Computed values

- Ir₆Cu₃MgZn₂ [#35]: DFT (r2SCAN) average distance d_avg from Mg to the 12 nearest atoms 2.715 Å
- Ba₂MgInAu₄Zn₄ [#12]: DFT (r2SCAN) average distance d_avg from Mg to the 12 nearest atoms 2.959 Å, average distance d_avg from In to the 12 nearest atoms 2.981 Å